Calculated properties

Formula & Case & Functional & Remark & Absolute IR intensity A per cell (E-field perpendicular to the surface) [km/mol] \\
\hline
amorphous SiO₂ with a surface OH density of 4.1 nm⁻² & band of the Ru-C stretch of CH bonded to two C and Ru (the lower in wavenumber of 2 such; one mode per cell) at the reacting site before the step O-H* + O-Ru(EtCp)* → (O)2Ru* + EtCpH (earlier: Ru(EtCp)(dmpd) binds at O-H and loses dmpd as Hdmpd; dmpd = 2,4-dimethylpentadienyl), lateral cell size 1.5 nm² & GGA-PBEsol & not checked against measurements; one small patch, and a learned potential made the glass & 0.1 \\